Calculated properties

| compound | symmetry | case | method | remark | total spin magnetic moment of the cell [μ_B] | largest atomic spin magnetic moment [μ_B] |
|---|---|---|---|---|---|---|
| In4GaAs5 | Cm | neutral In vacancy (site 2 of 4), 30-atom cell | PBEsol | doubtful: the moment doesn't fit the electron count, so bands are partly filled on this k-mesh | 0.717 | 0.059 |